First-principles data

With DFT (r2SCAN), we obtain for Ca2Ni4IrSb3 (space group No. 115) a total magnetic moment per atom of 0.12 μB per atom.
Calculations on Rb3CrS3 (space group No. 2) with r2SCAN+rVV10 yield a total magnetic moment per atom of 0.21 μB per atom.
With r2SCAN+U, we obtain for ZnNiMnO4 (space group No. 91) a total magnetic moment per atom of 0.14 μB per atom. As measured, ZnNiMnO4 (spinel, Fd-3m) has a saturation moment per atom of 0.124 μB (4.2 K).
With DFT (r2SCAN), we obtain for ScAm2NbO6 (space group No. 14) a total magnetic moment per atom of 0.00 μB per atom.
With DFT (r2SCAN), we obtain for Fe2B (iron hemiboride) (space group No. 70) a total magnetic moment per atom of 1.57 μB per atom. Experiment gives Fe2B (I4/mcm) a saturation moment per atom of 1.27 μB (0 K, absolute saturation).
Calculations on CrMnRuGe (space group No. 216) with DFT (r2SCAN) yield a total magnetic moment per atom of 0.26 μB per atom.
With DFT (r2SCAN), we obtain for Fe3GaSi2 (space group No. 191) a total magnetic moment per atom of 0.00 μB per atom.
Calculations on MgFeO3 (space group No. 62) with r2SCAN+U yield a total magnetic moment per atom of 0.80 μB per atom.
Calculations on RaEuHfSnO6 (space group F-43m) with DFT (r2SCAN) yield a total magnetic moment per atom of 0.70 μB per atom.
Calculations on AgRuO4F (space group No. 12) with DFT (r2SCAN) yield a total magnetic moment per atom of 0.00 μB per atom.
Calculations on Cr5Mn (space group C2/m) with DFT (r2SCAN) yield a total magnetic moment per atom of 0.00 μB per atom.
With r2SCAN+rVV10, we obtain for C10H14ClMnN5O5 (space group No. 2) a total magnetic moment per atom of 0.00 μB per atom.